{"compound": "Si(100)-(2×1), with one Cl on each dimer atom", "system": "etch step (*Si)2(*SiCl)SiCl + HCl(g) → (*Si)2SiCl2 + *SiHCl (HCl breaking the Si-Si dimer bond), 1.18 nm² cell", "method": "r2SCAN+rVV10", "Si-Cl distance at the transition state (a bond that the reaction forms) [Å]": 3.12, "Si-H distance at the transition state (a bond that the reaction forms) [Å]": 1.75, "Cl-H distance at the transition state (a bond that the reaction breaks) [Å]": 1.81, "Si-Si distance at the transition state (a bond that the reaction breaks) [Å]": 2.93, "lower bound on the transition state's imaginary frequency [cm-1]": 701}